First-principles data

Q: What does SCAN give for Cd₅S₄Se (I-4m2) (remark: doubtful: it includes the strain energy of another functional's geometry)?
A: The ΔE_f is -0.75 eV atom⁻¹.

Q: What does PBE+U give for GdFe₄Ge₂ (Pnnm)?
A: The ΔE_f is -0.30 eV atom⁻¹.

Task: estimate the DFT (LDA) result for glaserite-type Na₂BaMgP₂O₈ (P-3m1) (remark: doubtful: it includes the strain energy of another functional's geometry).
Answer: ΔE_f -2.85 eV atom⁻¹

Q: What does DFT-PBEsol give for PbTa4C4Sn (P3m1)?
A: The ΔE_f is 0.20 eV atom⁻¹.

Task: estimate the SevenNet-0 (machine-learned potential) result for Mn₃CoCu₂Al₆ (P4/mmm).
Answer: ΔE_f -0.33 eV atom⁻¹

Task: estimate the DFT-PBE result for Mg2Cd2Zn3Se7 (R3m).
Answer: ΔE_f -0.82 eV atom⁻¹

Task: estimate the DFT-PBEsol result for Fe₃Co₃Ga₂C (P4mm) (remark: doubtful: it includes the strain energy of another functional's geometry).
Answer: ΔE_f -0.13 eV atom⁻¹

Task: estimate the PBE+D3(BJ) result for CdSn3O4 (P4mm).
Answer: ΔE_f -1.17 eV atom⁻¹

Task: estimate the DFT-PBE result for Mo₄GaTe₈ (F-43m).
Answer: ΔE_f -0.25 eV atom⁻¹

Task: estimate the DFT-PBEsol result for PbHf₃Se₈ (Cmmm).
Answer: ΔE_f -0.87 eV atom⁻¹

Task: estimate the PBE+D3(BJ) result for CdAsTe₃ (C2/m).
Answer: ΔE_f 0.03 eV atom⁻¹

Task: estimate the DFT (LDA) result for SnSi₇C₈ (Cm) (remark: doubtful: it includes the strain energy of another functional's geometry).
Answer: ΔE_f -0.08 eV atom⁻¹

Q: What does DFT-PBE give for IrPtCu (P3m1) (remark: doubtful: it includes the strain energy of another functional's geometry)?
A: The ΔE_f is 0.06 eV atom⁻¹.

Task: estimate the PET-OMat-S (machine-learned potential) result for a sheet of HfVS₄.
Answer: ΔE_f -1.15 eV atom⁻¹

Task: estimate the PET-OMat-S (machine-learned potential) result for Au₃Al₂GaS₆ (Cm).
Answer: ΔE_f -0.40 eV atom⁻¹

Task: estimate the r2SCAN+rVV10 result for iron(III) tellurate (P4₂/mnm) (spins ferromagnetic) (remark: doubtful: it includes the strain energy of another functional's geometry).
Answer: ΔE_f -1.30 eV atom⁻¹